First-principles data

Formula  Symmetry  Case  Functional  Remark  Result
the reaction NbCl5* + H* → NbCl4* + HCl* on Si-terminated NbSi2(10-12) precovered with 9.8 H per nm²  -  1.53 nm² cell  rev-vdW-DF2  the surface itself rearranges; the layer rearranges into a higher form than its reference, and a lower one may exist  length of the breaking Nb-Cl bond in the transition state 2.77 Å; Cl-H separation at the saddle point for the nascent bond 1.57 Å; TS imaginary mode frequency with a frozen slab (absolute value) 848 cm^-1; net Bader charge on the adsorbate in the activated complex -0.98 e; ZPE difference between transition state and initial state -0.10 eV
a-HfO2-coated a-In3GaZn2O8  -  O vacancy (charge +2; 5.5 Å into the amorphous HfO2 from the interface; nearest its centre are O at 1.3 Å, Hf at 2.1 Å and Hf at 2.2 Å) in a stack  PBEsol on HSE06 geometries  atoms' shifts narrowly missed their lab check; one small model of the interface; includes a wider rearrangement of the stack; atoms move off their sites  change in initial-state O 1s binding energy caused by the defect at one atom 1.3 Å from its centre 0.89 eV; change in initial-state Hf 4f binding energy caused by the defect at one atom 2.1 Å from its centre 0.29 eV; change in initial-state Hf 4f binding energy caused by the defect at one atom 2.2 Å from its centre 0.56 eV; change in initial-state O 1s binding energy caused by the defect at one atom 2.3 Å from its centre 0.35 eV; change in initial-state O 1s binding energy caused by the defect at one atom 2.5 Å from its centre 0.40 eV; change in initial-state Hf 4f binding energy caused by the defect at one atom 2.7 Å from its centre 0.17 eV
monoclinic (P21/c) Hf0.5Zr0.5O2 where Sc occupies 6.25% of the cation sites and H occupies 3.12% of the anion sites  -  stress-free, one quasi-random Hf15Zr15Sc2O62H2 cell  hybrid DFT (HSE06)  not checked against measurements  orientationally averaged ε∞ 4.38
beta-Si3N4  P63/m  B on Si's site next to Si on N's site, on the N site with 3 Si neighbours at a mean 1.74 Å, net spin 1 μB at charge -1 and 0 μB at charge -2, in a metastable form at charge -1  DFT (r2SCAN)  one charge is never the lowest (negative U); the same atoms are lower as another defect; this method missed its lab check  (2−/−) double acceptor level above the valence band 2.92 eV; (2−/−) double acceptor level below the conduction band 2.07 eV